r²SCAN run on Ti3Co2Cu3 (space group P-62m), substitutional gold impurity at the copper site (AuCu), 1 of 9 replaced finished: density of states within about 0.4 eV of the Fermi level = 0.622 states/eV per atom
r²SCAN run on ZrNbRu2 (space group Fm-3m) finished: density of states within about 0.4 eV of the Fermi level = 1.028 states/eV per atom
HSE run on Chevrel-phase Mo3Te4, substitutional phosphorus impurity at the tellurium site (PTe) (3-fold site), 1 of 16 replaced finished: computed gap between filled and empty levels = 0.000 eV
TPSS run on BaSrCaTaO6 (space group Cm) (remark: doubtful: it includes the strain energy of another functional's geometry) finished: energy of mixing from Ba2CaTaO6 and Sr2CaTaO6 in the C2/m structure = 4.691 meV/atom
HISS run on BaAs2O6 (space group C2/c), substitutional phosphorus impurity at the arsenic site (PAs) (6-fold site), 1 of 8 replaced finished: computed widest gap near the Fermi level = 6.522 eV, computed gap between filled and empty levels = 6.522 eV
LDA run on In2GaP2Sb(100) surface (space group I-4m2), d_slab = 8.4 Å finished: computed smallest direct gap = 0.400 eV
LDA run on HfO2(010) surface (space group Pbcn), d_slab = 11.4 Å finished: computed band gap = 4.00 eV; vs observed: bulk HfO2 (phase not stated): band gap 5.78 eV
GGA-PBEsol run on SrLaAuSTe2 (space group Cmcm), (010) surface, 7.2 Å film finished: electron affinity = 3.23 eV
r²SCAN run on Hf4Zr3C7 (space group R-3m), neutral carbon-site vacancy (VC) (site 4 of 4), 42-atom supercell finished: density of states within about 0.4 eV of the Fermi level = 0.140 states/eV per atom
PBEsol+DMFT run on Ti2TaC2N (space group P-3m1), neutral tantalum-site vacancy (VTa), 24-atom supercell finished: largest lasting moment of a d shell in the paramagnet = 0.034 μB, largest instantaneous moment of a d shell = 1.462 μB
MACE-MPA-0 (machine-learned potential) run on TlNO2 (space group P3_121) finished: formation energy = -0.59 eV/atom; vs observed: TlNO2 (cubic, Pm-3m): formation enthalpy -142 kJ/mol (298 K)
GGA-PBEsol run on TlFeBr4(001) surface (space group Pnna), d_slab = 15.2 Å (remark: not the ground state) finished: ionization energy = 6.50 eV
MACE-MPA-0 (machine-learned potential) run on La4Co2ZnCd2 (space group Pm) finished: elastic Debye temperature = 183.1 K
r2SCAN+SOC run on Ba2Zn4Ga3Si (space group P-4m2), neutral zinc-site vacancy (VZn) (site 3 of 3), 30-atom supercell finished: density of states within about 0.4 eV of the Fermi level = 0.441 states/eV per atom
HSE run on LuBiO4 (space group C2/c), (010) surface, 16.4 Å film finished: electron affinity = 5.95 eV
HSE run on BaAu2GaGe(100) surface (space group P4/nmm), d_slab = 4.6 Å (remark: doubtful: it includes the strain energy of another functional's geometry) finished: surface energy = 0.63 J/m2
r2SCAN+rVV10 run on Y3PtAl3Ge2 (space group P-62m), neutral aluminum on the germanium site (AlGe), 27-atom cell, chemical potentials of the pure elements finished: formation energy = 0.77 eV
HSE run on InGa2As3(100) surface (space group C2), d_slab = 12.3 Å finished: computed band gap = 1.44 eV
rev-vdW-DF2 run on CaMgY2Au4 (space group R-3m), substitutional cadmium impurity at the calcium site (CdCa), 1 of 4 replaced finished: density of states within about 0.4 eV of the Fermi level = 0.555 states/eV per atom
HSE06+D3 run on ICl (space group Cm), Br substituting for Cl (2-fold site), 1 in 16 finished: computed widest gap near the Fermi level = 3.148 eV, computed gap between filled and empty levels = 3.148 eV
HSE run on Ni2Ge3O8 (space group C2/m), (110) surface, 4.9 Å film finished: electron affinity = 4.09 eV
HSE run on Sr2UCu2S5 (space group C2/m), (010) surface, 3.9 Å film finished: computed band gap = 2.51 eV
HSE run on Sc6Sn2O(0001) surface (space group P-3m1), d_slab = 20.4 Å finished: density of states within about 0.2 eV of the Fermi level = 0.778 states/eV per atom
LDA run on InAl4N2P3(11-20) surface (space group R3m), d_slab = 7.3 Å finished: ionization energy = 5.51 eV